Task: estimate the AM05 result for Rh4CoSi2 (rhodium cobalt silicide) [R-3m] (remark: doubtful: it includes the strain energy of another functional's geometry).
Answer: ΔHf -0.57 eV per atom

Q: What does HSE06 give for MgGaF5 (magnesium gallium fluoride) [C2/c]?
A: The ΔHf is -3.12 eV per atom.

Q: What does PET-OMat-S (machine-learned potential) give for Ba5SnS6 (barium tin sulfide) [C2/m]?
A: The ΔHf is -1.79 eV per atom.

Task: estimate the HSE06 result for Pt4Ni3 [R3] (spins ferromagnetic).
Answer: ΔHf -0.29 eV per atom

Task: estimate the r²SCAN result for LiGe2P3 [Cc].
Answer: ΔHf -0.22 eV per atom

Task: estimate the PET-OMat-S (machine-learned potential) result for MgCeNi2P2 (magnesium cerium nickel phosphide) [P-3m1].
Answer: ΔHf -0.92 eV per atom

Q: What does r²SCAN give for La2Ag3Sn6 intermetallic [I4mm]?
A: The ΔHf is -0.40 eV per atom.

Task: estimate the PBEsol result for Mn2C (manganese carbide) [P63/mmc].
Answer: ΔHf -0.17 eV per atom

Q: What does PET-OMAD-S (machine-learned potential) give for YZr2Ge4 (yttrium zirconium germanide) [Immm]?
A: The ΔHf is -0.76 eV per atom.

Task: estimate the LDA result for Ta2NbB4 (tantalum niobium boride) [Immm] (remark: doubtful: it includes the strain energy of another functional's geometry).
Answer: ΔHf -0.89 eV per atom

Task: estimate the PET-OMat-S (machine-learned potential) result for VCrCo6 [P-6m2].
Answer: ΔHf -0.09 eV per atom

Q: What does SevenNet-l3i5 (machine-learned potential) give for Bi6SeTe8 [P3m1] (remark: doubtful: it includes the strain energy of another functional's geometry)?
A: The ΔHf is -0.26 eV per atom.

Task: estimate the PBEsol result for Ra4SrTe5 (radium strontium telluride) [R-3m].
Answer: ΔHf -1.66 eV per atom

Task: estimate the PBEsol result for PtAg15 intermetallic [P-6m2].
Answer: ΔHf 0.01 eV per atom

Q: What does r²SCAN give for CeIrGe3 (cerium iridium germanide) [I4mm] (remark: doubtful: it includes the strain energy of another functional's geometry)?
A: The ΔHf is -0.70 eV per atom.

Task: estimate the PBEsol result for ZrCo5 intermetallic [P6/mmm].
Answer: ΔHf -0.13 eV per atom

Q: What does HSE06 give for SbAlPAs [R3m] (remark: doubtful: it includes the strain energy of another functional's geometry)?
A: The ΔHf is 0.13 eV per atom.

Q: What does rev-vdW-DF2 give for Li2MgCdF6 [P4/mmm]?
A: The ΔHf is -2.67 eV per atom.

Q: What does SevenNet-l3i5 (machine-learned potential) give for RhB2 (rhodium boride) [Pmmn]?
A: The ΔHf is -0.25 eV per atom.

Q: What does PET-OMat-S (machine-learned potential) give for HgIn4P4Se [R3m]?
A: The ΔHf is -0.23 eV per atom.

Task: estimate the TPSS result for Sn4SSe2Te [I-4m2] (remark: doubtful: it includes the strain energy of another functional's geometry).
Answer: ΔHf -0.41 eV per atom

Q: What does PBEsol give for TiPbSe (titanium lead selenide) [P4/nmm]?
A: The ΔHf is -0.30 eV per atom.

Q: What does r2SCAN+SOC give for Zr6CSb [R-3] (remark: doubtful: it includes the strain energy of another functional's geometry)?
A: The ΔHf is -0.49 eV per atom.

Task: estimate the PET-MAD-S 1.6 (machine-learned potential) result for PbCdS2 (lead cadmium sulfide) [I-42d].
Answer: ΔHf -0.62 eV per atom

Q: What does PET-OMAD-S (machine-learned potential) give for Cd6Be2Se5Te3 [P3m1]?
A: The ΔHf is -0.45 eV per atom.

Task: estimate the PET-OMAD-S (machine-learned potential) result for AgBiTe2 [P4/mmm].
Answer: ΔHf -0.04 eV per atom

Q: What does HSE06 give for Mg2Fe3Ga intermetallic [R-3m]?
A: The ΔHf is -0.01 eV per atom.

Task: estimate the r²SCAN result for RbMgCrBr6 (rubidium magnesium chromium bromide) [P312].
Answer: ΔHf -1.61 eV per atom

Q: What does r2SCAN+rVV10 give for Ti6SiC2 [P-6] (remark: doubtful: it includes the strain energy of another functional's geometry)?
A: The ΔHf is -0.59 eV per atom.

Task: estimate the optPBE-vdW result for PbHgSeTe [P2/m] (remark: doubtful: it includes the strain energy of another functional's geometry).
Answer: ΔHf -0.21 eV per atom

Task: estimate the PBE+U result for Li2Gd2Fe5Cu3 intermetallic [Pmmm].
Answer: ΔHf 0.08 eV per atom

Q: What does vdW-DF3-opt2 give for ScPd5Al4 intermetallic [P4/mmm]?
A: The ΔHf is -0.88 eV per atom.